Simulation summary

With r2SCAN, we obtain for ScMgIr₂ in Fm3̄m a shear modulus of 79.3 GPa and a Young's modulus of 206 GPa.